Computed values

[HSE06] theta-alumina [C2/m], interstitial fluorine diffusion, path: the lowest for long-range travel along one line, charge -1 (remark: not checked against measurements): ΔP_min, lowest principal value of the transition-state elastic dipole tensor less the orientational average of the ground-state one (P > 0 for expansion) = -12.1 eV, second-largest eigenvalue of the migration dipole tensor P_sad − ⟨Pgs⟩, ground state averaged over its orientations, positive sign for dilation = -0.1 eV, highest principal value of the activation elastic dipole tensor (saddle point minus orientation-averaged ground state, positive for expansion) = 4.9 eV